Compound; Symmetry; Method; DOS near EF (about ±0.2 eV) [states/eV per atom]; Polarization-averaged intraband plasma energy [eV]; ωp (basal plane) [eV]; Drude ħω_p (c-axis component) [eV]; ρ × λ (directional average) [10⁻¹⁶ Ω m²]; ρ0λ within the basal plane [10⁻¹⁶ Ω m²]
Cu2PdH2; I4/mmm; PBEsol; 0.247; 5.540; 5.681; 5.244; 11.28; 9.570